DFT results

DFT-r2SCAN gives Y8Ge3Se4S [No. 166] a stiffness coefficient c11 of 142 GPa, a stiffness coefficient c12 of 37.9 GPa, a stiffness coefficient c13 of 48.9 GPa, a stiffness coefficient c33 of 127 GPa, a stiffness coefficient c44 of 63.3 GPa and a stiffness coefficient c14 of -16.8 GPa.
DFT-r2SCAN predicts that V2SiO7 [No. 176] has a stiffness coefficient c11 of 91.8 GPa, a stiffness coefficient c12 of -21.6 GPa, a stiffness coefficient c13 of 27.8 GPa, a stiffness coefficient c33 of 178 GPa and a stiffness coefficient c44 of 23.0 GPa.
r²SCAN+rVV10 predicts that C16H48Si8 [No. 2] has a stiffness coefficient c11 of 15.7 GPa, a stiffness coefficient c12 of 5.0 GPa, a stiffness coefficient c13 of 3.5 GPa, a stiffness coefficient c22 of 15.1 GPa, a stiffness coefficient c23 of 4.8 GPa and a stiffness coefficient c33 of 17.6 GPa.
DFT-r2SCAN gives GaNb4B [No. 124] a stiffness coefficient c11 of 319 GPa, a stiffness coefficient c12 of 132 GPa, a stiffness coefficient c13 of 137 GPa, a stiffness coefficient c33 of 323 GPa, a stiffness coefficient c44 of 144 GPa and a stiffness coefficient c66 of 127 GPa.
DFT-r2SCAN gives Sr2AgIn2 [C2/m] a stiffness coefficient c44 of 21.6 GPa, a stiffness coefficient c55 of 15.5 GPa, a stiffness coefficient c66 of 16.5 GPa, a stiffness coefficient c15 of 2.7 GPa, a stiffness coefficient c25 of 3.2 GPa and a stiffness coefficient c35 of -1.9 GPa.
DFT-r2SCAN predicts that AgPt3P [No. 12] has a stiffness coefficient c11 of 186 GPa, a stiffness coefficient c12 of 118 GPa, a stiffness coefficient c13 of 174 GPa, a stiffness coefficient c22 of 222 GPa, a stiffness coefficient c23 of 108 GPa and a stiffness coefficient c33 of 279 GPa.
DFT-r2SCAN gives AgCu7 [No. 12] a stiffness coefficient c44 of 82.5 GPa, a stiffness coefficient c55 of 44.6 GPa, a stiffness coefficient c66 of 75.2 GPa, a stiffness coefficient c15 of -22.8 GPa, a stiffness coefficient c25 of -2.0 GPa and a stiffness coefficient c35 of 22.6 GPa.
DFT-r2SCAN predicts that Ti6Ba2O11N2 [No. 8] has a stiffness coefficient c46 of 8.3 GPa.